| crystal | case | functional | remark | log10(reaction probability per collision from the gas) at 300 °C, site blocking by the layer ignored |
|---|---|---|---|---|
| the reaction H2* → 2 H* on Rh(211) precovered with 7.5 O per nm² | 1.07 nm² cell | harmonic transition-state theory on rev-vdW-DF2 | this method missed its lab check on clean surfaces' barriers; any barrier to entering the layer is left out | 0.0 |